First-principles data

1. Ba₂NiAlN₃ (space group Pmc2₁): r2SCAN density 5.35 g/cm^3, E_compound − E_competing phases 105 meV/atom, cohesive energy per atom 4.63 eV/atom
2. BaLa₃As₃S (space group Pmmn): r2SCAN density 5.51 g/cm^3, E_compound − E_competing phases 11 meV/atom, cohesive energy per atom 5.15 eV/atom
3. Ru₂O₃ (space group R3̄c): r2SCAN density 7.94 g/cm^3, cohesive energy per atom 5.15 eV/atom, density of states at the Fermi energy 0.416 per eV per atom
4. BaTi₂PdAs₄ (space group Pbcm): r2SCAN density 6.06 g/cm^3, E_compound − E_competing phases 86 meV/atom, cohesive energy per atom 4.28 eV/atom, density of states at the Fermi energy 0.33 per eV per atom
5. CaGaSb₂ (space group P2₁/c): r2SCAN density 5.15 g/cm^3, E_compound − E_competing phases 199 meV/atom, cohesive energy per atom 2.97 eV/atom, density of states at the Fermi energy 0.29 per eV per atom
6. hexagonal close-packed Nb, without spin polarization: r2SCAN density 8.31 g/cm^3, cohesive energy per atom 6.12 eV/atom, density of states at the Fermi energy 1.336 per eV per atom; vs experiment: Nb (Im-3m): cohesive energy = 733 kJ/mol (sublimation enthalpy at 298 K); Nb (bc cubic, Im-3m): density = 8.57 g/cm³ (293 K)
7. Zn₂SiO₄-II: r2SCAN density 4.67 g/cm^3, E_compound − E_competing phases 16 meV/atom, cohesive energy per atom 4.96 eV/atom; vs experiment: Zn2SiO4 (rhombohedral, R-3): density = 4.2 g/cm³
8. WO₃(N₂O₄) (space group P4̄2₁m): r2SCAN+rVV10 density 3.67 g/cm^3, E_compound − E_competing phases 72 meV/atom, cohesive energy per atom 4.79 eV/atom
9. maldonite (Au₂Bi): r2SCAN density 15.49 g/cm^3, cohesive energy per atom 3.02 eV/atom, density of states at the Fermi energy 0.211 per eV per atom; vs experiment: density = 15.5 g/cm³ (maldonite)
10. AgGaNb₂S₅ (space group Pm): r2SCAN+rVV10 density 5.06 g/cm^3, E_compound − E_competing phases 79 meV/atom, cohesive energy per atom 4.86 eV/atom, density of states at the Fermi energy 0.07 per eV per atom
11. NbFe₆Ga₅ (space group Cmmm): BEEF-vdW density 8.34 g/cm^3, density of states at the Fermi energy 0.84 per eV per atom
12. BaCoInO₄ (space group P1): r2SCAN+U density 6.30 g/cm^3, E_compound − E_competing phases 61 meV/atom
13. NbF (space group P1): r2SCAN density 4.94 g/cm^3, E_compound − E_competing phases 74 meV/atom, cohesive energy per atom 5.70 eV/atom, density of states at the Fermi energy 0.36 per eV per atom
14. Bi₂Co₂Ga₂O₉ (space group Pbam), without spin polarization: r2SCAN+U+rVV10 density 7.50 g/cm^3
15. CaY₃H₆ (space group R3̄m): r2SCAN density 3.62 g/cm^3, E_compound − E_competing phases 54 meV/atom, cohesive energy per atom 3.51 eV/atom, density of states at the Fermi energy 0.34 per eV per atom
16. CaCu₄Sn (space group F4̄3m): r2SCAN density 7.40 g/cm^3, E_compound − E_competing phases 43 meV/atom, cohesive energy per atom 3.69 eV/atom, density of states at the Fermi energy 0.03 per eV per atom
17. TbSn₃Bi₅ (space group Pm): r2SCAN+rVV10 density 8.64 g/cm^3, E_compound − E_competing phases 119 meV/atom, density of states at the Fermi energy 0.20 per eV per atom
18. ZrAsF (space group P3̄m1): r2SCAN+rVV10 density 6.05 g/cm^3, E_compound − E_competing phases 502 meV/atom, cohesive energy per atom 5.21 eV/atom, density of states at the Fermi energy 0.32 per eV per atom
19. MnCoAsF (space group Pmm2): r2SCAN+rVV10 density 6.34 g/cm^3, E_compound − E_competing phases 86 meV/atom, cohesive energy per atom 4.29 eV/atom, density of states at the Fermi energy 0.29 per eV per atom
20. WNi₃Cu₂ (space group Amm2): r2SCAN density 11.61 g/cm^3, E_compound − E_competing phases 125 meV/atom, cohesive energy per atom 4.87 eV/atom, density of states at the Fermi energy 0.68 per eV per atom
21. PtAl₄Ge₅ (space group Cmcm), without spin polarization: r2SCAN density 5.28 g/cm^3, cohesive energy per atom 4.17 eV/atom, density of states at the Fermi energy 0.273 per eV per atom
22. NbMoO₄ (space group Pca2₁): r2SCAN+U density 5.82 g/cm^3, E_compound − E_competing phases 47 meV/atom
23. Mn₆CrO₇ (space group P4₂/mmc): r2SCAN+U density 4.51 g/cm^3, E_compound − E_competing phases 54 meV/atom
24. Co₂PtS₃ (space group I4/mmm): r2SCAN+rVV10 density 7.39 g/cm^3, E_compound − E_competing phases 216 meV/atom, cohesive energy per atom 4.52 eV/atom, density of states at the Fermi energy 0.45 per eV per atom